Q: What does harmonic transition-state theory on RPBE//rev-vdW-DF2 give for the reaction Ru(PhEt)(chd)* + O* → Ru(cyclo[CH2CHCHCHCHCH])(PhEt)* + OH* on Ru(10-15) (PhEt: ethylbenzene, chd: 1,3-cyclohexadiene) (remark: a bond is so stretched that an adsorbate may be little more than its pieces; the barrier may be far too high, as the path may not begin at the reactant's lowest pose)?
A: The lg(kf/s⁻¹) at 200 °C, site-normalised, unit coverages is -5.2, the lg(kf/s⁻¹) at 300 °C, site-normalised, unit coverages is -2.0 and the lg(kf/s⁻¹) at 400 °C, site-normalised, unit coverages is 0.2.

Q: What does harmonic transition-state theory on RPBE//rev-vdW-DF2 give for CCO(a) → C2(a) + O(a) on the Rh(111) facet?
A: The 200 °C forward rate constant, log10(k/s⁻¹) is -20.1, the 300 °C forward rate constant, log10(k/s⁻¹) is -14.5, the 400 °C forward rate constant, log10(k/s⁻¹) is -10.6 and the log10 of the reverse reaction rate per site in s⁻¹ at unit coverages and 300 °C is -2.2.

Q: What does harmonic transition-state theory on RPBE//rev-vdW-DF2 give for the elementary step *CO2 → *CO + *O on tetragonal-phase MoSi2(110) with mixed Mo/Si termination?
A: The 200 °C forward rate constant, log10(k/s⁻¹) is 10.9, the 300 °C forward rate constant, log10(k/s⁻¹) is 11.3, the 400 °C forward rate constant, log10(k/s⁻¹) is 11.7, the log10 of the reverse reaction rate per site in s⁻¹ at unit coverages and 300 °C is -3.6 and the reactive sticking coefficient at 300 °C (log10) is -5.4.

Task: estimate the harmonic transition-state theory on r2SCAN+rVV10//rev-vdW-DF2 result for the reaction Ti(CH3CH(CH3)O)* + H* → Ti* + CH3CH(CH3)OH* on Si-terminated C49-TiSi2(021) (axes a < c < b) (remark: the same calculation in rev-vdW-DF2 missed its lab check on barriers; only an estimate, as no saddle converged).
Answer: lg(kf/s⁻¹) at 200 °C, site-normalised, unit coverages -13.1, lg(kf/s⁻¹) at 300 °C, site-normalised, unit coverages -8.5, lg(kf/s⁻¹) at 400 °C, site-normalised, unit coverages -5.3 and log10 of the reverse reaction rate per site in s⁻¹ at unit coverages and 300 °C 10.0